Calculations on AgCuAl (space group P3m1) with PBEsol yield a lattice parameter a of 2.812 Å and a lattice parameter c of 6.394 Å.
With PBE, we obtain for MgHgZn2Te4 (space group P-4m2) a lattice parameter a of 4.503 Å and a lattice parameter c of 12.83 Å.
With PBE, we obtain for La4MgOS6 (space group P63mc) a lattice parameter a of 9.552 Å and a lattice parameter c of 6.841 Å.
With PBEsol, we obtain for zirconium silicate (space group I41/amd) a lattice parameter a of 6.618 Å, a lattice parameter c of 5.986 Å, a calculated density of 4.644 g/cc, an avg. NN distance rNN of 1.715 Å and a shortest interatomic distance of 1.633 Å. As measured, it has a = 6.604, c = 5.979 Å (zircon, powder, synthetic, undoped, X-ray diffraction) and a density of 4.68 g/cm³ (zircon, 298 K, approximate).
Calculations on WTiSi2 (space group Pmm2) with PBEsol yield a lattice parameter a of 3.033 Å, a lattice parameter b of 4.003 Å and a lattice parameter c of 4.722 Å.
Calculations on I substituting for Se (3-fold site) in orthorhombic Sb2Se3 (space group Pnma) (1 in 24) with r2SCAN+D3(BJ) yield a lattice parameter a of 12.03 Å, a lattice parameter b of 4.047 Å, a lattice parameter c of 11.62 Å, a doped-site bond distance d_avg, averaged over the 3 nearest neighbours of 3.162 Å and a change in average atomic volume of 2.107 %.
Calculations on a W_Cr center in B1 chromium nitride (1 in every 16 substituted) with PBEsol (remark: not the ground state) yield a lattice parameter a of 4.090 Å, a doped-site bond distance d_avg, averaged over the 6 nearest neighbours of 2.094 Å and a change in average atomic volume of 2.137 %.
With PBEsol, we obtain for TiRuIrAl (space group Cmm2) (with +3.6% equibiaxial strain applied parallel to (110)) a lattice parameter a of 4.185 Å, a lattice parameter b of 4.450 Å and a lattice parameter c of 6.198 Å.